DFT results

DD-r2SCAN predicts that a pair made of a vacant Zr site and a substitutional Ta impurity at the Zr site in baddeleyite (ZrO$_{2}$) (lowest-energy structure taken separately for each charge) (remark: not checked against measurements) has a lowest principal value of the force dipole tensor at defect charge q = -3, Fermi level at the top of the valence band (positive when it dilates the crystal) of -2.2 eV, a middle eigenvalue of the elastic dipole tensor, charge state -3, E$_{F}$ at the valence band maximum (positive for lattice expansion) of -0.3 eV and a highest principal component of the elastic dipole tensor, P$_{max}$ (charge state -3, Fermi level at the valence band maximum, positive for expansion of the host) of 13.1 eV.
HSE gives a substitutional Tc impurity at the Zn site in zincite (ZnO) (lowest-energy structure taken separately for each charge) (remark: not checked against measurements) a lowest principal value of the force dipole tensor at defect charge q = +3, Fermi level at the top of the valence band (positive when it dilates the crystal) of 11.0 eV, a middle eigenvalue of the elastic dipole tensor, charge state +3, E$_{F}$ at the valence band maximum (positive for lattice expansion) of 18.0 eV and a highest principal component of the elastic dipole tensor, P$_{max}$ (charge state +3, Fermi level at the valence band maximum, positive for expansion of the host) of 18.0 eV.
DD-r2SCAN gives a pair made of interstitial H and a substitutional Y impurity at the Hf site in ZrHfO$_{4}$ in Pc (atomically ordered alloy, global-minimum geometry for each charge state q) (remark: not checked against measurements) a lowest principal value of the force dipole tensor at defect charge q = -2, Fermi level at the top of the valence band (positive when it dilates the crystal) of 5.5 eV, a middle eigenvalue of the elastic dipole tensor, charge state -2, E$_{F}$ at the valence band maximum (positive for lattice expansion) of 12.3 eV and a highest principal component of the elastic dipole tensor, P$_{max}$ (charge state -2, Fermi level at the valence band maximum, positive for expansion of the host) of 24.3 eV.
r²SCAN gives a pair made of a vacant In site and a substitutional Si impurity at the In site in CuAu-I ordered GaInAs$_{2}$ (atomically ordered alloy, global-minimum geometry for each charge state q) (remark: not checked against measurements) a lowest principal value of the force dipole tensor at defect charge q = -1, Fermi level at the top of the valence band (positive when it dilates the crystal) of -22.8 eV, a middle eigenvalue of the elastic dipole tensor, charge state -1, E$_{F}$ at the valence band maximum (positive for lattice expansion) of -13.8 eV and a highest principal component of the elastic dipole tensor, P$_{max}$ (charge state -1, Fermi level at the valence band maximum, positive for expansion of the host) of -13.4 eV.
GGA-PBEsol gives interstitial Au in θ-Al$_{2}$O$_{3}$ in C2/m (lowest-energy structure on the migration pathway) (remark: a rival form or path lies close; not checked against measurements) a lowest principal value of the force dipole tensor at defect charge q = +1, Fermi level at the top of the valence band (positive when it dilates the crystal) of 17.1 eV, a middle eigenvalue of the elastic dipole tensor, charge state +1, E$_{F}$ at the valence band maximum (positive for lattice expansion) of 23.2 eV and a highest principal component of the elastic dipole tensor, P$_{max}$ (charge state +1, Fermi level at the valence band maximum, positive for expansion of the host) of 29.9 eV.
DD-r2SCAN gives a pair made of a substitutional Zr impurity at the Al site and a substitutional B impurity at the Al site in wurtzite AlN (lowest-energy structure taken separately for each charge) (remark: not checked against measurements) a lowest principal value of the force dipole tensor at defect charge q = -1, Fermi level at the top of the valence band (positive when it dilates the crystal) of -3.9 eV, a middle eigenvalue of the elastic dipole tensor, charge state -1, E$_{F}$ at the valence band maximum (positive for lattice expansion) of 5.9 eV and a highest principal component of the elastic dipole tensor, P$_{max}$ (charge state -1, Fermi level at the valence band maximum, positive for expansion of the host) of 21.0 eV.
HSE gives Zn on Ga's site next to interstitial H in zinc-blende GaAs in F-43m (in its lowest form at each charge) a lowest principal elastic dipole moment at charge 0 (positive sign: defect expands the lattice) of 4.0 eV, a middle principal value of the elastic dipole tensor P$_{ij}$ at q = 0 (positive = expands the crystal) of 4.0 eV and a P$_{1}$ in the 0 charge state (elastic dipole principal values ordered P$_{1}$ ≥ P$_{2}$ ≥ P$_{3}$, positive for dilatation of the crystal) of 6.1 eV.
HSE gives the Bi–vacancy pair (E center) in diamond cubic Si in Fd$\bar{3}$m (lowest-energy structure taken separately for each charge) (remark: the spin is unsure) a lowest principal elastic dipole moment at charge 0 (positive sign: defect expands the lattice) of -1.1 eV, a middle principal value of the elastic dipole tensor P$_{ij}$ at q = 0 (positive = expands the crystal) of 1.3 eV and a P$_{1}$ in the 0 charge state (elastic dipole principal values ordered P$_{1}$ ≥ P$_{2}$ ≥ P$_{3}$, positive for dilatation of the crystal) of 3.3 eV.
DD-r2SCAN gives a pair made of a substitutional Sn atom and a substitutional O atom in cubic diamond (C) (lowest-energy structure taken separately for each charge) a lowest principal value of the force dipole tensor at defect charge q = +1, Fermi level at the top of the valence band (positive when it dilates the crystal) of 35.0 eV, a middle eigenvalue of the elastic dipole tensor, charge state +1, E$_{F}$ at the valence band maximum (positive for lattice expansion) of 52.1 eV and a highest principal component of the elastic dipole tensor, P$_{max}$ (charge state +1, Fermi level at the valence band maximum, positive for expansion of the host) of 73.5 eV.
HSE predicts that a pair made of interstitial H and a substitutional Al impurity at the Zn site in zinc-blende ZnTe (lowest-energy structure taken separately for each charge) (remark: the pair may not be bound; not checked against measurements) has a lowest principal value of the force dipole tensor at defect charge q = +2, Fermi level at the top of the valence band (positive when it dilates the crystal) of 7.4 eV, a middle eigenvalue of the elastic dipole tensor, charge state +2, E$_{F}$ at the valence band maximum (positive for lattice expansion) of 7.6 eV and a highest principal component of the elastic dipole tensor, P$_{max}$ (charge state +2, Fermi level at the valence band maximum, positive for expansion of the host) of 9.8 eV.
r²SCAN gives interstitial Hf in wurtzite BeO in P63mc (in the lowest form on its migration path) (remark: a rival form or path lies close; not checked against measurements) a lowest principal value of the force dipole tensor at defect charge q = +2, Fermi level at the top of the valence band (positive when it dilates the crystal) of 29.5 eV, a middle eigenvalue of the elastic dipole tensor, charge state +2, E$_{F}$ at the valence band maximum (positive for lattice expansion) of 31.9 eV and a highest principal component of the elastic dipole tensor, P$_{max}$ (charge state +2, Fermi level at the valence band maximum, positive for expansion of the host) of 43.4 eV.
HSE gives a pair made of a substitutional P impurity at the Si site and a substitutional B impurity at the Si site in Si$_{2}$N$_{2}$O in Cmc2$_{1}$ (lowest-energy structure taken separately for each charge) (remark: the pair may not be bound; not checked against measurements) a lowest principal value of the force dipole tensor at defect charge q = -2, Fermi level at the top of the valence band (positive when it dilates the crystal) of -8.7 eV, a middle eigenvalue of the elastic dipole tensor, charge state -2, E$_{F}$ at the valence band maximum (positive for lattice expansion) of 0.5 eV and a highest principal component of the elastic dipole tensor, P$_{max}$ (charge state -2, Fermi level at the valence band maximum, positive for expansion of the host) of 7.4 eV.
r²SCAN gives a pair made of interstitial H and a substitutional Al impurity at the Si site in zircon-type ZrSiO$_{4}$ (lowest-energy structure taken separately for each charge) (remark: the pair may not be bound; not checked against measurements) a lowest principal value of the force dipole tensor at defect charge q = -2, Fermi level at the top of the valence band (positive when it dilates the crystal) of 6.4 eV, a middle eigenvalue of the elastic dipole tensor, charge state -2, E$_{F}$ at the valence band maximum (positive for lattice expansion) of 10.2 eV and a highest principal component of the elastic dipole tensor, P$_{max}$ (charge state -2, Fermi level at the valence band maximum, positive for expansion of the host) of 26.8 eV.
DD-r2SCAN predicts that La on Hf's site next to interstitial Cu in monoclinic HfO2 in P21/c (in its lowest form at each charge) (remark: not checked against measurements) has a lowest principal elastic dipole moment at charge 0 (positive sign: defect expands the lattice) of 17.2 eV, a middle principal value of the elastic dipole tensor P$_{ij}$ at q = 0 (positive = expands the crystal) of 23.3 eV and a P$_{1}$ in the 0 charge state (elastic dipole principal values ordered P$_{1}$ ≥ P$_{2}$ ≥ P$_{3}$, positive for dilatation of the crystal) of 35.1 eV.
HSE predicts that a pair made of interstitial H and a substitutional vanadium impurity at the Si site in 4H-SiC in P6$_{3}$mc (lowest-energy structure taken separately for each charge) (remark: not checked against measurements) has a lowest principal elastic dipole moment at charge 0 (positive sign: defect expands the lattice) of 6.0 eV, a middle principal value of the elastic dipole tensor P$_{ij}$ at q = 0 (positive = expands the crystal) of 13.9 eV and a P$_{1}$ in the 0 charge state (elastic dipole principal values ordered P$_{1}$ ≥ P$_{2}$ ≥ P$_{3}$, positive for dilatation of the crystal) of 14.4 eV.
r²SCAN predicts that interstitial As in hafnon (HfSiO$_{4}$) (lowest-energy structure on the migration pathway) (remark: a rival form or path lies close; not checked against measurements) has a lowest principal value of the force dipole tensor at defect charge q = +3, Fermi level at the top of the valence band (positive when it dilates the crystal) of 13.3 eV, a middle eigenvalue of the elastic dipole tensor, charge state +3, E$_{F}$ at the valence band maximum (positive for lattice expansion) of 26.0 eV and a highest principal component of the elastic dipole tensor, P$_{max}$ (charge state +3, Fermi level at the valence band maximum, positive for expansion of the host) of 32.5 eV.
GGA-PBEsol predicts that interstitial Ni in bixbyite In$_{2}$O$_{3}$ (lowest-energy structure on the migration pathway) (remark: the supercell may bias an open shell's anisotropy; not checked against measurements) has a lowest principal value of the force dipole tensor at defect charge q = +2, Fermi level at the top of the valence band (positive when it dilates the crystal) of 5.8 eV, a middle eigenvalue of the elastic dipole tensor, charge state +2, E$_{F}$ at the valence band maximum (positive for lattice expansion) of 5.8 eV and a highest principal component of the elastic dipole tensor, P$_{max}$ (charge state +2, Fermi level at the valence band maximum, positive for expansion of the host) of 9.1 eV.
DD-r2SCAN predicts that a pair made of a vacant N site and a substitutional Be impurity at the Ga site in wurtzite GaN in P6$_{3}$mc (lowest-energy structure taken separately for each charge) (remark: not checked against measurements) has a lowest principal value of the force dipole tensor at defect charge q = +2, Fermi level at the top of the valence band (positive when it dilates the crystal) of -2.0 eV, a middle eigenvalue of the elastic dipole tensor, charge state +2, E$_{F}$ at the valence band maximum (positive for lattice expansion) of 5.1 eV and a highest principal component of the elastic dipole tensor, P$_{max}$ (charge state +2, Fermi level at the valence band maximum, positive for expansion of the host) of 9.3 eV.
HSE predicts that a pair made of a substitutional Zn impurity at the Cu site and a substitutional Zn impurity at the Cu site in cuprite Cu$_{2}$O (lowest-energy structure taken separately for each charge) (remark: the pair may not be bound; not checked against measurements) has a lowest principal value of the force dipole tensor at defect charge q = +2, Fermi level at the top of the valence band (positive when it dilates the crystal) of 2.8 eV, a middle eigenvalue of the elastic dipole tensor, charge state +2, E$_{F}$ at the valence band maximum (positive for lattice expansion) of 2.8 eV and a highest principal component of the elastic dipole tensor, P$_{max}$ (charge state +2, Fermi level at the valence band maximum, positive for expansion of the host) of 3.8 eV.
HSE gives a pair made of an O self-interstitial and a substitutional Hf impurity at the Si site in α-quartz SiO$_{2}$ (lowest-energy structure taken separately for each charge) (remark: the supercell may bias an open shell's anisotropy; not checked against measurements) a lowest principal value of the force dipole tensor at defect charge q = -1, Fermi level at the top of the valence band (positive when it dilates the crystal) of 1.8 eV, a middle eigenvalue of the elastic dipole tensor, charge state -1, E$_{F}$ at the valence band maximum (positive for lattice expansion) of 7.2 eV and a highest principal component of the elastic dipole tensor, P$_{max}$ (charge state -1, Fermi level at the valence band maximum, positive for expansion of the host) of 10.5 eV.
HSEsol predicts that a pair made of a substitutional Sc impurity at the Mg site and a substitutional Li impurity at the Mg site in rock-salt MgO (lowest-energy structure taken separately for each charge) (remark: not checked against measurements) has a lowest principal elastic dipole moment at charge 0 (positive sign: defect expands the lattice) of 2.7 eV, a middle principal value of the elastic dipole tensor P$_{ij}$ at q = 0 (positive = expands the crystal) of 3.1 eV and a P$_{1}$ in the 0 charge state (elastic dipole principal values ordered P$_{1}$ ≥ P$_{2}$ ≥ P$_{3}$, positive for dilatation of the crystal) of 3.4 eV.
HSE predicts that a pair made of a substitutional Zr impurity at the Sc site and a substitutional Al impurity at the Sc site in cubic Sc$_{2}$O$_{3}$ in Ia$\bar{3}$ (lowest-energy structure taken separately for each charge) (remark: not checked against measurements) has a lowest principal value of the force dipole tensor at defect charge q = +1, Fermi level at the top of the valence band (positive when it dilates the crystal) of -8.3 eV, a middle eigenvalue of the elastic dipole tensor, charge state +1, E$_{F}$ at the valence band maximum (positive for lattice expansion) of -8.1 eV and a highest principal component of the elastic dipole tensor, P$_{max}$ (charge state +1, Fermi level at the valence band maximum, positive for expansion of the host) of -6.7 eV.
DD-r2SCAN predicts that a pair made of a vacant N site and a substitutional Hf impurity at the Si site in beta-Si$_{3}$N$_{4}$ in P6$_{3}$/m (lowest-energy structure taken separately for each charge) (remark: not checked against measurements) has a lowest principal value of the force dipole tensor at defect charge q = -1, Fermi level at the top of the valence band (positive when it dilates the crystal) of 10.6 eV, a middle eigenvalue of the elastic dipole tensor, charge state -1, E$_{F}$ at the valence band maximum (positive for lattice expansion) of 13.9 eV and a highest principal component of the elastic dipole tensor, P$_{max}$ (charge state -1, Fermi level at the valence band maximum, positive for expansion of the host) of 19.1 eV.
r²SCAN predicts that a pair made of a substitutional Si impurity at the Y site and a substitutional Hf impurity at the Y site in cubic Y$_{2}$O$_{3}$ in Ia$\bar{3}$ (lowest-energy structure taken separately for each charge) (remark: not checked against measurements) has a lowest principal elastic dipole moment at charge 0 (positive sign: defect expands the lattice) of -17.6 eV, a middle principal value of the elastic dipole tensor P$_{ij}$ at q = 0 (positive = expands the crystal) of -11.7 eV and a P$_{1}$ in the 0 charge state (elastic dipole principal values ordered P$_{1}$ ≥ P$_{2}$ ≥ P$_{3}$, positive for dilatation of the crystal) of 0.5 eV.
HSE predicts that N on O's site next to interstitial Ga in β-Ga2O3 in C2/m (in its lowest form at each charge) (remark: not checked against measurements) has a lowest principal value of the force dipole tensor at defect charge q = +2, Fermi level at the top of the valence band (positive when it dilates the crystal) of 13.4 eV, a middle eigenvalue of the elastic dipole tensor, charge state +2, E$_{F}$ at the valence band maximum (positive for lattice expansion) of 19.7 eV and a highest principal component of the elastic dipole tensor, P$_{max}$ (charge state +2, Fermi level at the valence band maximum, positive for expansion of the host) of 22.4 eV.
HSE predicts that a pair made of a vacant O site and a substitutional Ga impurity at the Ge site in rutile GeO$_{2}$ (lowest-energy structure taken separately for each charge) (remark: not checked against measurements) has a lowest principal value of the force dipole tensor at defect charge q = -1, Fermi level at the top of the valence band (positive when it dilates the crystal) of -0.1 eV, a middle eigenvalue of the elastic dipole tensor, charge state -1, E$_{F}$ at the valence band maximum (positive for lattice expansion) of 5.2 eV and a highest principal component of the elastic dipole tensor, P$_{max}$ (charge state -1, Fermi level at the valence band maximum, positive for expansion of the host) of 9.4 eV.
r²SCAN predicts that a pair made of a substitutional Si impurity at the Al site and a substitutional O impurity at the As site in B3 AlAs (lowest-energy structure taken separately for each charge) (remark: not checked against measurements) has a lowest principal value of the force dipole tensor at defect charge q = +1, Fermi level at the top of the valence band (positive when it dilates the crystal) of -17.0 eV, a middle eigenvalue of the elastic dipole tensor, charge state +1, E$_{F}$ at the valence band maximum (positive for lattice expansion) of -17.0 eV and a highest principal component of the elastic dipole tensor, P$_{max}$ (charge state +1, Fermi level at the valence band maximum, positive for expansion of the host) of 0.7 eV.
HSE predicts that a pair made of a vacant Ga site and a substitutional S impurity at the P site in zinc-blende GaP in F$\bar{4}$3m (lowest-energy structure taken separately for each charge) (remark: not checked against measurements) has a lowest principal value of the force dipole tensor at defect charge q = -2, Fermi level at the top of the valence band (positive when it dilates the crystal) of -6.5 eV, a middle eigenvalue of the elastic dipole tensor, charge state -2, E$_{F}$ at the valence band maximum (positive for lattice expansion) of -6.5 eV and a highest principal component of the elastic dipole tensor, P$_{max}$ (charge state -2, Fermi level at the valence band maximum, positive for expansion of the host) of -5.6 eV.
r²SCAN predicts that Si on Ge's site next to interstitial O in diamond-cubic Ge in Fd-3m (in its lowest form at each charge) has a lowest principal elastic dipole moment at charge 0 (positive sign: defect expands the lattice) of 0.7 eV, a middle principal value of the elastic dipole tensor P$_{ij}$ at q = 0 (positive = expands the crystal) of 1.0 eV and a P$_{1}$ in the 0 charge state (elastic dipole principal values ordered P$_{1}$ ≥ P$_{2}$ ≥ P$_{3}$, positive for dilatation of the crystal) of 13.2 eV.
DD-r2SCAN predicts that a pair made of a substitutional Mg impurity at the B site and a substitutional C impurity at the N site in c-BN (lowest-energy structure taken separately for each charge) (remark: not checked against measurements) has a lowest principal elastic dipole moment at charge 0 (positive sign: defect expands the lattice) of 21.0 eV, a middle principal value of the elastic dipole tensor P$_{ij}$ at q = 0 (positive = expands the crystal) of 30.9 eV and a P$_{1}$ in the 0 charge state (elastic dipole principal values ordered P$_{1}$ ≥ P$_{2}$ ≥ P$_{3}$, positive for dilatation of the crystal) of 30.9 eV.
r²SCAN predicts that a pair made of a vacant F site and a substitutional La impurity at the Ca site in CaF$_{2}$ in Fm$\bar{3}$m (lowest-energy structure taken separately for each charge) (remark: not checked against measurements) has a lowest principal elastic dipole moment at charge 0 (positive sign: defect expands the lattice) of 7.4 eV, a middle principal value of the elastic dipole tensor P$_{ij}$ at q = 0 (positive = expands the crystal) of 7.4 eV and a P$_{1}$ in the 0 charge state (elastic dipole principal values ordered P$_{1}$ ≥ P$_{2}$ ≥ P$_{3}$, positive for dilatation of the crystal) of 7.7 eV.